Computed values

crystal & symmetry & system & theory & remark & surface energy [J/m2] \\
\hline
V2TiSi6 (001) & C222, orthorhombic & 19.1 Å film & DFT-HSE06 & doubtful: it includes the strain energy of another functional's geometry & 2.48 \\